Computed values

[revTPSS] Sc4Ir7As6 (space group Im-3m), interstitial He: change of the cell's net moment with one He atom added = 0.00 μB
[DFT (r2SCAN)] Pt₂MgSi(112̄1) surface (space group #194): work function = 4.48 eV
[DFT (r2SCAN)] AlOs₂Re₂W₂V₃(105) surface (space group #139): surface energy = 3.60 J/m2
[r2SCAN+rVV10] WTl₂O₄(011̄) surface (space group #2): surface energy = 0.32 J/m2
[r2SCAN+U] CeNaRb₂F₆ (space group #225): energy of formation = -3.53 eV/atom
[r2SCAN+U] V₂Cd₂O₇(210) surface (space group #227) (remark: perhaps lowered by a distortion): surface energy = 0.86 J/m2
[DFT (r2SCAN)] AlCo₂Ge₂ (space group #164): bulk modulus = 153 GPa
[DFT (PBEsol)] TiTaReAu (space group P4/nmm): volume = 16.0 Å³/atom
[DFT (r2SCAN)] Chevrel-phase Mo₆NdS₈: density = 5.82 g/cm³, energy above competing phases = -48 meV/atom, states at Fermi level = 0.40 per eV per atom
[DFT (LDA)] Li2PrAlO4 (space group I-42m): density = 4.85 g/cm³
[r2SCAN+rVV10] BiLa₂₇As₂₆ (space group #221): net moment = 0.00 μB/atom
[r2SCAN+rVV10] Ni₂Th₅Sb₄Te₄ (space group #82): volume = 28.4 Å³/atom
[r2SCAN+rVV10, with faces that a learned potential relaxed and DFT didn't] TaBiKCs₄O₃ (space group #36): formation energy of a 5 nm particle, from slabs that a learned potential relaxed and DFT didn't = -1.536 eV per atom
[r2SCAN+rVV10] CuBe2GaTe4 (space group I-42m): shear modulus = 34 GPa, Young's modulus = 86 GPa
[HSE06 with spin-orbit coupling] Cd₃HgTe₄ (space group #121): excess of the least direct gap over the band gap by HSE06 with spin-orbit coupling = 0.00 eV, narrowing of HSE06's band gap by spin-orbit coupling = 0.30 eV
[DFT (PBEsol)] Au₃CuTi₄ (space group #25): energy of formation = -0.35 eV/atom